harmonic transition-state theory on rev-vdW-DF2 run on HCOOH* → HCOO* + H* on EtCp-precovered Rh(111) (1.9 EtCp/nm²), cell cross-section 1.57 nm^2 (remark: this method missed its lab check on clean surfaces' barriers) finished: log10 of the forward rate constant in s⁻¹ at 200 °C = 13.0, log10 of the forward rate constant in s⁻¹ at 300 °C = 13.1, log10 of the forward rate constant in s⁻¹ at 400 °C = 13.1, log10 of the reverse reaction rate per site in s⁻¹ at unit coverages and 300 °C = 6.4
harmonic transition-state theory on r2SCAN+rVV10//rev-vdW-DF2 run on Al(CH₃)₃Cl* → Al(CH₃)₃* + Cl* on Ru(0001) (remark: the same calculation in rev-vdW-DF2 missed its lab check on barriers; a bond is so stretched that an adsorbate may be little more than its pieces; only an estimate, as no saddle converged) finished: log10 of the forward rate constant in s⁻¹ at 200 °C = 10.1, log10 of the forward rate constant in s⁻¹ at 300 °C = 10.6, log10 of the forward rate constant in s⁻¹ at 400 °C = 11.0
harmonic transition-state theory on rev-vdW-DF2 run on cyclo[C(CO)CHCHCHCH]* fragmentation to cyclo[CCHCHCHCH]* + CO* on the (100) surface of iridium (remark: this method missed its lab check on barriers) finished: log10 of the forward rate constant in s⁻¹ at 200 °C = 6.6, log10 of the forward rate constant in s⁻¹ at 300 °C = 7.8, log10 of the forward rate constant in s⁻¹ at 400 °C = 8.7, log10 of the reverse reaction rate per site in s⁻¹ at unit coverages and 300 °C = 2.2, base-10 logarithm of the reactive sticking coefficient at 300 °C = 0.0
harmonic transition-state theory on rev-vdW-DF2 run on C–O cleavage step CO(a) → C(a) + O(a) on the Mo(321) facet precovered by CO at a surface density of 9.0 per nm², cell cross-section 1.11 nm^2 (remark: this method missed its lab check on clean surfaces' barriers; the surface itself rearranges; the layer rearranges into a lower form than its reference; the layer has a lower arrangement that the search missed; counts from the reactant's rearranged layer; the search may have missed a lower arrangement of the layer; no saddle was found on the path) finished: log10 of the forward rate constant in s⁻¹ at 200 °C = 13.0, log10 of the forward rate constant in s⁻¹ at 300 °C = 13.1, log10 of the forward rate constant in s⁻¹ at 400 °C = 13.1